First-principles data

DFT (LDA) gives a two-dimensional crystal of GaS (gallium(II) sulfide) (remark: doubtful: it includes the strain energy of another functional's geometry) a formation energy per atom of -0.7 eV per atom.

HSEsol gives a two-dimensional crystal of ZrS$_2$ (zirconium disulfide) (bilayer, 180° twist, S above subsurface S) a valence band maximum below the vacuum level of 6.9 eV.

DFT-r2SCAN predicts that SrCaScReO6 (R-3m) (2 + 2 superlattice) has a density of states N(E) averaged over approximately E$_F$ ± 0.4 eV of 0.411 states/eV per atom.

DFT (LDA) predicts that AgCu3Ni2Sn2 (Pmm2) (remark: doubtful: it includes the strain energy of another functional's geometry) has a formation energy per atom of 0.0 eV per atom.

DFT-r2SCAN predicts that V$_2$TaNbO$_8$ (P$\bar{4}$m2) (superlattice period 2 + 2) has a density of states N(E) averaged over approximately E$_F$ ± 0.4 eV of 0.273 states/eV per atom, a near-E$_F$ spin polarization of 87.14 % and a largest single-site spin moment (m$_{max}$) of 1.860 μ_B.

DFT-r2SCAN predicts that WMoP2SbAs (Pm, no. 6) (2 + 2 superlattice) has an As–neighbour distance averaged over the 4 closest atoms of 2.561 Å and a Sb–neighbour distance averaged over the 4 closest atoms of 2.695 Å.

HSE06@PBE predicts that a two-dimensional crystal of GeSe (germanium selenide) (2L, θ = 180°, Ge-over-hollow registry) has a theoretical bandgap of 1.7 eV.

DFT (LDA) gives CoCuAl$_2$ (P2$_1$) a density of states N(E) averaged over approximately E$_F$ ± 0.4 eV of 0.394 states/eV per atom.

DFT (LDA) gives a two-dimensional crystal of PtSe$_2$ (platinum diselenide) (parallel-stacked bilayer, Se on top of Se) an electron affinity χ of 4.7 eV.

PBE+D3 predicts that a two-dimensional crystal of InTe (indium monotelluride) (parallel-stacked bilayer, Te on top of Te) has a valence band maximum below the vacuum level of 5.2 eV.

DFT (LDA) predicts that a two-dimensional crystal of NbSSe (remark: doubtful: it includes the strain energy of another functional's geometry) has a formation energy per atom of -1.0 eV per atom.

WC gives Mn$_2$AsP (Pmc2$_1$) (superlattice period 3 + 3) a density of states N(E) averaged over approximately E$_F$ ± 0.4 eV of 0.668 states/eV per atom, a near-E$_F$ spin polarization of -35.26 % and a largest single-site spin moment (m$_{max}$) of 1.766 μ_B.

DFT-PBEsol gives Li$_2$SrTaNbO$_7$ (I4mm) (superlattice period 1 + 1) a mass density of 5.744 g/cc, an average nearest-neighbor distance ⟨d$_{NN}$⟩ of 2.028 Å, a lattice parameter along the a axis of 3.947 Å, a lattice constant c of 18.08 Å, a Nb–neighbour distance averaged over the 6 closest atoms of 1.982 Å and a Ta–neighbour distance averaged over the 6 closest atoms of 1.982 Å.

DFT-PBEsol predicts that W$_6$ReMo (P2/m) (superlattice period 1 + 1) has a formation energy per atom of 0.0 eV per atom.

DFT-PBE gives Pt$_2$NiPdSi$_4$ (Pm) (superlattice period 1 + 1) a formation energy per atom of -0.6 eV per atom.

DFT-PBE predicts that BaSrHfSnO$_6$ (F$\bar{4}$3m) (superlattice period 1 + 1) has an average electron effective mass of 0.35 mₑ.